Simulation summary

We ran PET-OMAD-S (machine-learned potential) on NaLaIn2I6 (R3, rhombohedral) (remark: without LO-TO splitting) and found that its highest phonon wavenumber at q = 0 (without LO–TO splitting) is 119 1/cm.